First-principles data

## Au₇Pd₂In₂ intermetallic (No. 12)
DFT (r2SCAN) results
average distance from the Pd site to its 11 nearest neighbors: 2.989 Å